{"formula": "H interstitial in an amorphous Ga-Zn mixed oxide (Ga:Zn = 5:1 by moles of metal)", "case": "174-atom sample no. 6", "xc": "HISS + transition-state theory with r2SCAN prefactors", "remark": "a learned potential made the glass; the activation energy is too high, to judge by measurements", "log₁₀ Dq (cm² s⁻¹), q = +1, at 100 °C": -28.4, "log₁₀ Dq (cm² s⁻¹), q = +1, at 200 °C": -22.4, "log₁₀ Dq (cm² s⁻¹), q = +1, at 300 °C": -18.5, "log₁₀ Dq (cm² s⁻¹), q = +1, at 400 °C": -15.7}
{"formula": "V_O defect in amorphous InGaZnO₄", "case": "168-atom sample no. 2", "xc": "HSE06 + transition-state theory with r2SCAN prefactors", "remark": "a learned potential made the glass; not checked against measurements", "log10 D_eff [cm²/s] (T = 100 °C, EF = CBM, trapping at q = 0)": -17.4, "log10 D_eff [cm²/s] (T = 200 °C, EF = CBM, trapping at q = 0)": -14.1, "log10 D_eff [cm²/s] (T = 300 °C, EF = CBM, trapping at q = 0)": -12.0, "log10 D_eff [cm²/s] (T = 400 °C, EF = CBM, trapping at q = 0)": -10.6}
{"formula": "oxygen vacancy (V_O) in amorphous indium gallium zinc oxide with In:Ga:Zn = 1:2:1", "case": "171-atom sample no. 3", "xc": "DD-PBE0 + transition-state theory with r2SCAN prefactors", "remark": "a learned potential made the glass; not checked against measurements; the highest saddle's energy is only estimated; corrected for the glass's own relaxation", "log₁₀ Dq (cm² s⁻¹), q = +2, at 100 °C": -23.1, "log₁₀ Dq (cm² s⁻¹), q = +2, at 200 °C": -18.6, "log₁₀ Dq (cm² s⁻¹), q = +2, at 300 °C": -15.7, "log₁₀ Dq (cm² s⁻¹), q = +2, at 400 °C": -13.7}
{"formula": "oxygen vacancy (V_O) in amorphous indium zinc oxide with In:Zn = 2:1", "case": "168-atom sample no. 6", "xc": "DD-PBE0 + transition-state theory with r2SCAN prefactors", "remark": "a learned potential made the glass; not checked against measurements", "log₁₀ Dq (cm² s⁻¹), q = +2, at 100 °C": -13.7, "log₁₀ Dq (cm² s⁻¹), q = +2, at 200 °C": -11.1, "log₁₀ Dq (cm² s⁻¹), q = +2, at 300 °C": -9.4, "log₁₀ Dq (cm² s⁻¹), q = +2, at 400 °C": -8.3}
{"formula": "oxygen vacancy (V_O) in amorphous indium gallium oxide with In:Ga = 1:1", "case": "mean over samples", "xc": "HSE06 (relaxed in HSE06) + transition-state theory with r2SCAN prefactors", "remark": "a learned potential made the glass; not checked against measurements", "log₁₀ Dq (cm² s⁻¹), q = +2, at 100 °C": -20.2, "log₁₀ Dq (cm² s⁻¹), q = +2, at 200 °C": -16.2, "log₁₀ Dq (cm² s⁻¹), q = +2, at 300 °C": -13.7, "log₁₀ Dq (cm² s⁻¹), q = +2, at 400 °C": -11.9}
{"formula": "an O vacancy in amorphous Ga-Zn oxide (Ga:Zn = 1:1)", "case": "162-atom sample no. 1", "xc": "DD-PBE0 + transition-state theory with r2SCAN prefactors", "remark": "a learned potential made the glass; not checked against measurements", "log₁₀ Dq (cm² s⁻¹), q = +2, at 100 °C": -27.1, "log₁₀ Dq (cm² s⁻¹), q = +2, at 200 °C": -21.8, "log₁₀ Dq (cm² s⁻¹), q = +2, at 300 °C": -18.3, "log₁₀ Dq (cm² s⁻¹), q = +2, at 400 °C": -15.7}
{"formula": "oxygen vacancy (V_O) in amorphous indium gallium zinc oxide with In:Ga:Zn = 2:1:1", "case": "mean over samples", "xc": "HSE06 + transition-state theory with r2SCAN prefactors", "remark": "a learned potential made the glass; not checked against measurements", "log10 D_eff [cm²/s] (T = 100 °C, EF = CBM, trapping at q = 0)": -19.1, "log10 D_eff [cm²/s] (T = 200 °C, EF = CBM, trapping at q = 0)": -15.4, "log10 D_eff [cm²/s] (T = 300 °C, EF = CBM, trapping at q = 0)": -12.9, "log10 D_eff [cm²/s] (T = 400 °C, EF = CBM, trapping at q = 0)": -11.3}
{"formula": "interstitial H in amorphous In-Ga-Zn oxide (In:Ga:Zn = 2:2:1)", "case": "168-atom sample no. 4", "xc": "HISS + transition-state theory with r2SCAN prefactors", "remark": "a learned potential made the glass; the activation energy is too high, to judge by measurements", "log₁₀ Dq (cm² s⁻¹), q = +1, at 100 °C": -20.3, "log₁₀ Dq (cm² s⁻¹), q = +1, at 200 °C": -16.3, "log₁₀ Dq (cm² s⁻¹), q = +1, at 300 °C": -13.7, "log₁₀ Dq (cm² s⁻¹), q = +1, at 400 °C": -11.8}